Calculated properties

When rhombohedral ordered Hf1.5Zr0.5C (R-3m, #166) is calculated with DFT (r2SCAN), the heat of formation is -0.73 eV per atom.
When Y4ThN5 (I4/m) is calculated with the Boltzmann equation for a metal (on r2SCAN's electron-phonon coupling, with PBEsol's spin-orbit correction), the electronic mean free path ℓ at T = 300 K from r²SCAN, with any spin–orbit coupling correction included is 13.6 nm, the phonon-limited electrical resistivity at 300 K is 18.02 μΩ-cm, the r2SCAN resistivity of a square wire of width 8 nm at 300 K, including any spin-orbit correction is 40.3 μΩ-cm, the Drude relaxation time at 300 K (r2SCAN, with any spin-orbit correction) is 16.4 fs, the resistivity along the most resistive direction divided by that along the least resistive (r²SCAN, any spin-orbit correction included) is 1.03 and the minimum over directions of the phonon-limited resistivity ρ at 300 K (r2SCAN, with SOC correction if any) is 17.63 μΩ-cm.
We ran DFT (r2SCAN) on cubic boron nitride (BN) (F-43m, #216) and found that its mass density is 3.50 g/cm3, its E_compound − E_competing phases is 59 meV per atom and its cohesive energy (E_coh) is 6.81 eV per atom. When it is measured, the density is 3.47 g/cm³ (cubic, 298 K) and the cohesive energy is 6.7 eV per atom (zincblende).
We ran DFT (r2SCAN) on hexagonal Zr3Cu3Sn3H2 (P-62m, #189) and found that its hyperbolic bandwidth is 0.00 eV, its chroma √(a*² + b*²) is 2, its lightness in CIE L*a*b* colour space is 76, its CIE a* is -2, its b* value is 0.0 and its lowest plasma energy ħω_p over all polarisations is 2.85 eV.
We ran DFT (r2SCAN) on trigonal TiV2C3 (P-3m1, #164) (spin-orbit: if heavy) and found that its r2SCAN resistivity of a square wire of width 8 nm at 300 K, including any spin-orbit correction is 61.1 μΩ-cm.
We ran DFT (r2SCAN) on the (001) surface of Sr3Ag4Ga4 (Immm) and found that its E_surf is 0.80 J/m^2.
We ran DFT (r2SCAN) on InMo4O6 (P4/mbm) and found that its volume per atom is 12.2 A^3/atom.
We ran rev-vdW-DF2 on orthorhombic TiS5 (Cmcm, #63) and found that its volume per atom is 20.2 A^3/atom.
We ran r2SCAN+rVV10 on CdSnBiSb (R3m) and found that its magnetic moment per atom is 0.00 Bohr magnetons per atom.
When Y10In3Bi3 (P-62m) (wavelength: 633, thickness: 10) is calculated with DFT-PBEsol, the lowest plasma energy ħω_p over all polarisations is 1.33 eV, the principal plasma energy ratio ħω_p,mid/ħω_p,max is 1, the power reflection coefficient at 633 nm is 49 %, the −Re(ε)/Im(ε) at a wavelength of 633 nm is 0.00, the lightness in CIE L*a*b* colour space is 75 and the CIE a* is -1.
When orthorhombic RaMgF4 (Cmcm, #63) (element: F, site: F2) is calculated with the Bethe-Salpeter equation for an X-ray absorption spectrum (on r2SCAN's bands) (remark: at one of F's 3 sites), the BSE-calculated cross-section σ at the first peak of the fluorine K-edge NEXAFS spectrum is 2.31 Mb.
When monoclinic ZnInGeAs3 (Cm, #8) is calculated with r2SCAN+rVV10 (remark: only rough, in a semimetal), the principal plasma energy ratio ħω_p,mid/ħω_p,max is 0.62.
When orthorhombic thulium(III) sulfide (Tm2S3) (Pnma, #62) is calculated with r2SCAN+rVV10, the heat of formation is -2.42 eV per atom.
We ran r2SCAN0 on monoclinic YPtF7 (P2_1/c, #14) and found that its computed direct band gap is 6.00 eV, its mass density is 5.57 g/cm3 and its E_compound − E_competing phases is -73 meV per atom.
When orthorhombic Ra2Si (Pnma, #62) is calculated with DFT (r2SCAN), the aa component of the lattice thermal conductivity tensor at 300 K (BTE with r2SCAN force constants) is 0.81 W m⁻¹ K⁻¹, the b-axis lattice thermal conductivity at 300 K from the Boltzmann transport equation with r2SCAN is 0.85 W m⁻¹ K⁻¹, the lattice thermal conductivity along [001] at 300 K obtained by solving the BTE with r2SCAN force constants is 0.76 W m⁻¹ K⁻¹, the thermal-conductivity-weighted median phonon mean free path at 300 K from r2SCAN BTE calculations is 12.2 nm, the direction-averaged phonon thermal conductivity of the isotopically pure crystal at 300 K from the Boltzmann transport equation with r2SCAN is 0.81 W m⁻¹ K⁻¹ and the four-phonon scattering fraction for heat-carrying modes at 300 K from the Boltzmann transport equation with r2SCAN is 9.7 %.
When Er4CdS2 (Cmcm) is calculated with DFT (r2SCAN), the heat of formation is -1.42 eV per atom.
When cubic V3Fe3C (Fd-3m, #227) is calculated with Meep, on r2SCAN, the extinction ratio of the wire-grid polariser at a wavelength of 193 nm is 17.6 dB and the transmission of the wire grid at 193 nm is 31 %.
We ran DFT (r2SCAN) on a tetragonal Ta2Be(211) slab (I4/mcm, #140) and found that its E_surf is 2.90 J/m^2.
We ran Boltzmann equation in r2SCAN on trigonal Mg2CdO3 (P-3m1, #164) and found that its coherence fraction κC/(κP + κC) at 300 K from r2SCAN BTE calculations is 3.72 %, its lattice thermal conductivity anisotropy ratio κ_max/κ_min at 300 K (BTE, r2SCAN) is 1.46, its κ_lat along the lowest-conductivity axis (T = 300 K, r²SCAN) is 8.01 W m⁻¹ K⁻¹, its ⟨Γ/ω⟩ (phonon BTE, r2SCAN, 300 K) is 1.87 % and its orientation-averaged phonon thermal conductivity at 300 K from r²SCAN Boltzmann transport calculations is 10.45 W m⁻¹ K⁻¹.
We ran DFT (r2SCAN) on monoclinic AlV3O9 (C2/c, #15) and found that its bulk modulus B is 50 GPa.
We ran DFT (r2SCAN) on a cubic TiV3(331) slab (Fm-3m, #225) and found that its E_surf is 2.26 J/m^2.
When ZrV2O4 (Cmmm) is calculated with r2SCAN+U, the mass density is 5.15 g/cm3 and the E_compound − E_competing phases is 164 meV per atom.
When trigonal sulfur (S) (P3_221, #154) is calculated with DD-r2SCANH, the computed E_gap is 3.34 eV. When S (Fddd) is measured, the band gap is 2.6 eV (300 K).
When orthorhombic indium vanadate is calculated with r2SCAN+rVV10, the bulk modulus B is 88 GPa. Experiment gives InVO4 (Cmcm) a bulk modulus of 69 GPa (CrVO4-type).
When orthorhombic AgMg2GaS4 (Pmn2_1, #31) is calculated with r2SCAN+rVV10, the computed E_gap is 2.81 eV.
When trigonal La2SeS2 (P-3m1, #164) is calculated with DFT (r2SCAN), the lattice thermal conductivity along the most conductive direction at 300 K (BTE, r2SCAN) is 2.86 W m⁻¹ K⁻¹.
When orthorhombic BaSrDy4O8 (Pmc2_1, #26) is calculated with PBE0 (remark: without LO-TO splitting), the highest optical phonon frequency at Γ is 623 cm-1.
We ran DFT (r2SCAN) on orthorhombic ErNiGa4 (Cmcm, #63) and found that its bulk modulus B is 102 GPa.
When cubic Na2Mg2(SO4)3 (P2_13, #198) is calculated with DFT (r2SCAN), the magnetic moment per atom is 0.00 Bohr magnetons per atom.
When orthorhombic KAg2SbS4 (I222, #23) (no spin) is calculated with DFT (r2SCAN), the heat of formation is -0.49 eV per atom.
We ran DFT (r2SCAN) on tetragonal Fe5Si2B (I4/mcm, #140) and found that its magnetic moment per atom is 0.00 Bohr magnetons per atom.
We ran Meep, on r2SCAN+rVV10 on rhombohedral Sb3Se2 (R-3m, #166) and found that its extinction ratio of the wire-grid polariser at a wavelength of 248 nm is 19.1 dB and its transmission of the wire grid at 248 nm is 49 %.